| compound | system | method | remark | result |
|---|---|---|---|---|
| amorphous indium zinc oxide with an atomic In:Zn ratio of 1:3 | O atom (bonded to 1 In and 3 Zn at 1.99 to 2.38 Å), quenched structure 2, no defects | DFT (r2SCAN) | such values missed their lab check; a learned potential made the glass | ¹⁷O C_Q 1.64 MHz; quadrupolar asymmetry 0.79 |
| underdense amorphous InGaZnO4 of density 4.75 g/cm³ | O atom (bonded to 2 In and 1 Ga at 1.93 to 2.10 Å), quenched structure 3, no defects | r2SCAN with semicore states | such values missed their lab check; a learned potential made the glass | ¹⁷O C_Q 5.48 MHz |
| amorphous Ga-Zn oxide (Ga:Zn = 1:1) | O atom (bonded to 2 Ga and 2 Zn; 3.93 Å from the defect) at interstitial H (charge -1; as a hydroxyl; nearest metals Zn at 2.5 Å, Ga at 2.6 Å, Zn at 2.6 Å, Zn at 2.6 Å and Zn at 2.6 Å) | DFT (r2SCAN) | such values missed their lab check; a learned potential made the glass; it may ionize in a larger cell; metals trap two of the electrons, and in HSE06 such forms are almost never as stable as charge +1; includes a lasting rearrangement of the glass | ¹⁷O C_Q 3.18 MHz; quadrupolar asymmetry 0.73 |
| amorphous In-Ga oxide (In:Ga = 1:5) | O atom (bonded to 1 In and 2 Ga; 2.69 Å from the defect) at interstitial H (charge +1; as a hydroxyl; nearest metals Ga at 2.4 Å, Ga at 2.5 Å, In at 2.5 Å, Ga at 2.8 Å and Ga at 2.9 Å) | DFT (r2SCAN) | such values missed their lab check; a learned potential made the glass | ¹⁷O C_Q 4.84 MHz; quadrupolar asymmetry 0.20 |